First-principles data

According to DFT-HSE06, Tl2Cu2Hf3Se8 (C2/m) has a theoretical band gap of 1.29 eV.
At the DFT-r2SCAN level, H5 K1 Mg1 Na2 (Immm, #71) shows an effective mass of electrons of 0.56 mₑ.
At the r2SCAN+rVV10 level, ZrNbTe4 (C2/m) shows a C_abs/V of a small sphere in water (400–700 nm) of 16 μm²/μm³ and a C_abs/V of a small sphere in water (700–1350 nm) of 8.4 μm²/μm³.
At the r2SCAN shifted to the HSE06 gap level, Ag6 O4 Sr1 (Pnna, #52) shows a refractive index for 589 nm light polarised parallel to the a-axis of 2.70, a refractive index nb at 589 nm of 2.76 and an index of refraction for c-polarized light (589 nm) of 2.71.
At the DFT-r2SCAN level, Ag1 Cu1 P1 S4 (I-4, #82) shows a rigidity modulus of 13.1 GPa, an elastic modulus (E) of 35.7 GPa, a Poisson's coefficient ν of 0.37, a volumetric mass density of 3.63 g/cm3, a bulk modulus −V(∂P/∂V) of 44.0 GPa and a universal anisotropy index (5G_V/GR + KV/KR − 6) of 0.64.
According to DFT-r2SCAN, Y2NiPt (Amm2) has an Y 4d orbital occupancy per atom of 2.0, a band center ε_4d − EF of occupied Y states of -2.33 eV, a Ni 3d orbital occupancy per atom of 8.9, a band center ε_3d − EF of occupied Ni states of -1.55 eV, a Pt 5d orbital occupancy per atom of 9.0 and a band center ε_5d − EF of occupied Pt states of -3.73 eV.
At the DFT-r2SCAN level, Ca2 Ga1 Pd5 Zn2 (P4/mbm, #127) shows a bandwidth of hyperbolic dispersion of 0.00 eV and an average interband dielectric loss factor ε″ over the 800–2500 nm band of 35.
At the DFT-r2SCAN level, NpOsPN (P4/nmm) shows a free-carrier plasma energy without interband screening of 2.70 eV, a lowest unscreened intraband plasma energy over electric-field directions of 1.71 eV, a lowest plasmon frequency of 19.23 eV, a percentage of solar radiation absorbed by an opaque slab of 55 %, a luminous transmittance T_lum for a 10 nm thin film of 36 % and a bandwidth of hyperbolic dispersion of 0.00 eV.